DFT results

According to HSEsol, CdPb3Se4 in Pm-3m has a computed band-gap energy of 0.00 eV.